DFT results

- RbAgCu2Cl4 [I222]: HSEsol volume 26 Å³ per atom
- tetragonal TiNBr [P4/nmm]: HSE06 calculated band gap 1.6 eV
- monoclinic Cs4Te3S3 [P21]: r2SCAN+rVV10 shear modulus 9 GPa, Young's modulus 22 GPa
- orthorhombic lithium magnesium indium phosphide (LiMgIn3P4) [I222]: r2SCAN+rVV10 density 4.00 g/cm³, energy above competing phases 49 meV/atom, cohesive energy 3.32 eV/atom
- TiTaO4 [Cmm2]: PBEsol bulk modulus 228 GPa
- monoclinic NbOF3 [Cc]: DD-r2SCANH with spin-orbit coupling calculated band gap 7.8 eV
- monoclinic magnesium cadmium zinc antimonide (MgCd2ZnSb4) [Pc], temperature: 600, bands: hse06, carriers: electrons, doping: 19: perturbation theory (r2SCAN) electronic permittivity, as AMSET was given it 18.6
- delafossite LuAgO2: r²SCAN density 8.38 g/cm³, energy above competing phases -4 meV/atom, cohesive energy 5.69 eV/atom
- α-MgH2 [P42/mnm]: HSE06 calculated least direct gap 5.78 eV, density 1.45 g/cm³, energy above competing phases -219 meV/atom; vs observed: density 1.45 g/cm³ (tetragonal, 298 K)
- GeAsTe3 [P21/m]: r2SCAN+rVV10 density 6.15 g/cm³, energy above competing phases 52 meV/atom, cohesive energy 2.91 eV/atom, states at Fermi level 0.35 per eV per atom
- Zn4SeS3 [P-43m], (100) surface: r²SCAN surface energy 0.7 J/m²
- cubic Fe3Pd intermetallic [Fm-3m], (3 1 1) face: r²SCAN work function 4.1 eV
- rhombohedral magnesium gallium zirconium nitride (MgGa3ZrN5) [R3m]: r²SCAN calculated band gap 2.0 eV
- tetragonal Ru2Ir3Be intermetallic [P4/mmm]: r²SCAN magnetic moment 0.0 μB per atom
- hexagonal magnesium scandium tungsten nitride (MgSc2WN4) [P63/mmc]: r²SCAN volume 11 Å³ per atom
- rhombohedral vanadium tungsten boride (VW2B6) [R-3m]: r2SCAN+rVV10 bulk modulus 326 GPa